Computed values

Calculations on a (100) slab of Nb3Ga2 intermetallic in P4/mbm (film thickness 10.4 Å) with GGA-PBE yield a γ_surf of 2.47 J/m².
With LDA (VWN), we obtain for a (110) slab of molybdenum (Mo) in Im-3m (film thickness 11.1 Å) (remark: doubtful: it includes the strain energy of another functional's geometry) a γ_surf of 3.27 J/m². When Mo (Im-3m) is measured, the mean surface energy is 1.96 J/m² (solid-vapor, at the melting point).
Calculations on a (100) slab of Pt2GeSi in Pmn21 (film thickness 3.6 Å) with GGA-PBEsol yield a γ_surf of 1.13 J/m².
Calculations on the (100) surface of CoNiGeSi in P21 (9.1 Å film) with r²SCAN+rVV10 (remark: doubtful: it includes the strain energy of another functional's geometry) yield a γ_surf of 1.31 J/m².
Calculations on the (010) surface of HfSnO4 in Cmmm (6.8 Å film) with LDA (remark: doubtful: it includes the strain energy of another functional's geometry) yield a γ_surf of 1.28 J/m².
With MEAM (force field), we obtain for a (001) slab of CoCu intermetallic in P2/m (film thickness 14.2 Å) a γ_surf of 1.37 J/m².
With LDA, we obtain for a (0001) slab of alpha-quartz silica (film thickness 12.7 Å) (remark: doubtful: it includes the strain energy of another functional's geometry) a γ_surf of 2.59 J/m². In experiments on SiO2 (quartz, P3121), the mean surface energy is 0.78 J/m² (powder).
With MACE-MPA-0 (machine-learned potential), we obtain for a (110) slab of Ru2PtNi intermetallic in P4mm (film thickness 7.6 Å) a γ_surf of 2.40 J/m².
With PET-MAD-S 1.6 (machine-learned potential), we obtain for a (010) slab of strontium hafnium ruthenium silicide SrHfRu4Si4 in C2/m (film thickness 8.3 Å) a γ_surf of 2.13 J/m².
Calculations on a (11-20) slab of HfSiC2 in R3m (film thickness 11.5 Å) with GGA-PBEsol yield a γ_surf of 1.48 J/m².
Calculations on a (10-10) slab of rhenium nitride Re2N in P63/mmc (film thickness 9.8 Å) with GGA-PBEsol yield a γ_surf of 3.06 J/m².
With GGA-PBE, we obtain for a (11-20) slab of InBP2 in P3m1 (film thickness 5.5 Å) a γ_surf of 0.19 J/m².
Calculations on a (11-20) slab of Al4P2AsSb in R3m (film thickness 8.1 Å) with PET-MAD-S 1.6 (machine-learned potential) yield a γ_surf of 0.74 J/m².
With SevenNet-0 (machine-learned potential), we obtain for a (100) slab of cesium rubidium oxide CsRbO2 in Imm2 (film thickness 4.2 Å) a γ_surf of 0.22 J/m².
Calculations on a (100) slab of lanthanum cobalt germanide LaCo2Ge2 in I4/mmm (film thickness 8.0 Å) with GGA-PBEsol yield a γ_surf of 1.54 J/m².
With r²SCAN, we obtain for the (010) surface of In5P2AsSb2 in Cm (8.7 Å film) a γ_surf of 0.52 J/m².